DFT results

According to PBE, the (100) FeB-type HfSi surface (#62) (slab thickness = 6.9 Å) has a density of states within about 0.2 eV of the Fermi energy of 0.487 states/eV per atom.
According to PBE, the (010) N2ScTi surface (#59) (slab thickness = 6.6 Å) has a density of states within about 0.2 eV of the Fermi energy of 0.323 states/eV per atom.